First-principles data

| crystal | space group | case | method | remark | result |
|---|---|---|---|---|---|
| GeSiO4 | C2221 | neutral missing Si atom (VSi), 24-atom host supercell | DFT-PBEsol | - | total magnetization of the cell 4 μ_B; largest atomic spin magnetic moment 0.601 μ_B |
| AlBN2 | P-4m2 | Pb substituting for Al, 1 in 8 | DFT-PBEsol | - | total magnetization of the cell 0.999 μ_B; largest atomic spin magnetic moment 0.137 μ_B |
| HfZrS2Se2 | P3m1 | As substitutional on S (AsS) (next to 3 Hf), biaxial ε∥ = +2.4% on (0001), doping level 1/8 | PBE+D3(BJ) | doubtful | total magnetization of the cell 0.189 μ_B; largest atomic spin magnetic moment 0.040 μ_B |
| nitratine (NaNO3) | R-3c | Ge substituting for N, 1 in 6 | DFT-PBEsol | - | total magnetization of the cell 0.999 μ_B; largest atomic spin magnetic moment 0.165 μ_B |
| 4H-germanium | - | neutral native Ge interstitial (Ge_i), 32-atom host supercell | DFT-PBEsol | doubtful: the moment doesn't fit the electron count, so bands are partly filled on this k-mesh | total magnetization of the cell 0.668 μ_B; largest atomic spin magnetic moment 0.104 μ_B |
| Zn2HfGeO6 | R3 | vanadium substitutional on Ge, 1 of 4 replaced | DFT-PBEsol | - | total magnetization of the cell 1 μ_B; largest atomic spin magnetic moment 0.954 μ_B |
| anatase TiO2 | I41/amd | neutral O vacancy, 30-atom cell | DFT-r2SCAN | doubtful: the moment doesn't fit the electron count, so bands are partly filled on this k-mesh | total magnetization of the cell 0.951 μ_B; largest atomic spin magnetic moment 0.151 μ_B |
| zinc-blende SiGe | - | neutral missing Ge atom (VGe), 54-atom host supercell | DFT-PBEsol | doubtful | total magnetization of the cell 0.246 μ_B; largest atomic spin magnetic moment 0.014 μ_B |
| CdZn5O6 | P3m1 | Ag substituting for Zn (site 2 of 5), 1 in 20 | LDA+U | doubtful | total magnetization of the cell 0.000 μ_B; largest atomic spin magnetic moment 0.000 μ_B |
| Mo4AlS8 | I-4m2 | Br substituting for S (3-fold site), 1 in 16 | DFT-PBEsol | doubtful: the smearing may have much effect on the result | total magnetization of the cell 0.006 μ_B; largest atomic spin magnetic moment 0.001 μ_B |
| α-cristobalite SiO2 | P41212 | B substituting for Si, 12.5% B | DFT-PBE | - | total magnetization of the cell 1 μ_B; largest atomic spin magnetic moment 0.142 μ_B |
| Rb2MnS2 | Ibam | Cu substituting for Mn, 1 in 6 | PW91 | not the ground state | total magnetization of the cell 24 μ_B; largest atomic spin magnetic moment 4.341 μ_B |
| HZO | I41/a | neutral missing Hf atom (VHf), 24-atom host supercell | DFT-PBE | - | total magnetization of the cell 3.996 μ_B; largest atomic spin magnetic moment 0.515 μ_B |
| Rb3Cr2Cl9 | P63/mmc | Re substitutional on Cr (ReCr), 1 of 4 replaced | PBEsol+U | - | total magnetization of the cell 11.01 μ_B; largest atomic spin magnetic moment 3.091 μ_B |
| B6C3SeS2 | - | Sb substitutional on S (SbS) in a sheet, 1 of 6 replaced | PBE+D3(BJ) | doubtful: the moment doesn't fit the electron count, so bands are partly filled on this k-mesh | total magnetization of the cell 0.555 μ_B; largest atomic spin magnetic moment 0.081 μ_B |
| In3Ga2PAs4 | Cm | neutral In vacancy (next to 3 As and 1 P), 30-atom cell | SCAN | doubtful | total magnetization of the cell 1 μ_B |